DFT results

Sr3Ag8Sn (Cm, monoclinic) / DFT-PBEsol / density of states within about 0.4 eV of the Fermi level: 0.411 states/eV per atom
Ge5Si (P31m, trigonal), phosphorus-for-silicon substitution, substituted fraction x = 1/6 / BLYP (remark: doubtful: it includes the strain energy of another functional's geometry) / substitution energy: 0.17 eV
LaYSbO2 (I4mm), (100) surface, 5.9 Å film / DFT-PBEsol / density of states within about 0.2 eV of the Fermi level: 0.281 states/eV per atom
ZrGeO4 (C2/c, monoclinic) / DFT (LDA) / theoretical widest gap near the Fermi level: 3.835 eV / theoretical gap between filled and empty levels: 3.835 eV
Hf4Zr3Ti (Pmn21, orthorhombic), sodium-for-zirconium substitution (site 1 of 2), substituted fraction x = 1/12 / DFT-HSE06 / density of states within about 0.4 eV of the Fermi level: 0.648 states/eV per atom
Pt7Zn2 (P-31m, trigonal) / HSEsol / theoretical band gap: 0.00 eV
MgZnSe2 (Pm, monoclinic) / DFT-r2SCAN / energy of formation: -1.15 eV per atom
Sc2Hf2Co3 (R-3m, rhombohedral), zirconium-for-scandium substitution, substituted fraction x = 1/8 / r2SCAN-L (remark: doubtful: it includes the strain energy of another functional's geometry) / substitution energy: 0.22 eV
MgVO3 (Cmcm, orthorhombic), (1 1 0)-oriented surface, 9.3 Å slab / DFT-HSE06 / electron affinity: 2.24 eV
CoNiTe4 (C2/m), (010) surface, 7.7 Å film / DFT-PBEsol / mean distance to the nearest neighbour: 2.449 Å / distance between the film's outermost nuclei: 5.842 Å / shortest distance between two atoms: 2.404 Å
V3Ir (Fm-3m, cubic), (1 1 0)-oriented surface, 8.4 Å slab / optB88-vdW / density of states within about 0.2 eV of the Fermi level: 0.919 states/eV per atom
Lu4HfN4 (I4/m, tetragonal) / DFT-r2SCAN / volume: 14.5 Å³ per atom
MnSnNi6 (Fm-3m) / DFT (LDA) / density of states within about 0.4 eV of the Fermi level: 1.109 states/eV per atom / spin polarisation near the Fermi level: 10.48 % / largest spin moment on one atom: 3.073 μB
Y2ScAlO6 (R-3, rhombohedral) / MACE-MPA-0 (machine-learned potential) / shear modulus (Hill average): 75.01 GPa / Young's modulus (Hill average): 191.6 GPa / elastic constant C11: 312.9 GPa / elastic constant C12: 131.8 GPa / elastic constant C13: 49.54 GPa / elastic constant C33: 235.5 GPa
Sr3Al2Ge2 (Immm, orthorhombic), (0 1 0)-oriented surface, 12.0 Å slab / optB88-vdW / work function: 2.48 eV
Ca3InGa (Cmcm, orthorhombic), (0 0 1)-oriented surface, 10.5 Å slab / HSEsol / work function: 3.16 eV